First-principles data

Te-substituted 3C-SiC (F-43m) at a doping level of 1.8×10²¹ atoms/cm³ (3.7% of C lattice positions) (neutral dopants on a regular lattice, r2SCAN cell of the dopant-free crystal, SOC off) was studied in r2SCAN meta-GGA (remark: not checked against measurements; its carriers just fill a band of the ordered array, and might be free in a random alloy), where its calculated gap between occupied and unoccupied bands of the doped supercell at the sampled k-points equals 0.000 eV.